Simulation summary

We ran r2SCAN on CoRuSi₄ [P4/mmm, No. 123] and found that its mean atomic volume is 14 Å³/atom. When MnNiTe2 [R-3m] is calculated with PET-OMat-S (machine-learned potential), the mean atomic volume is 21 Å³/atom. We ran PBEsol on TiIrSi2 [Pmc21] and found that its mean atomic volume is 14 Å³/atom. When CdZnS₂ [R3m, No. 160] is calculated with PBE, the mean atomic volume is 23 Å³/atom.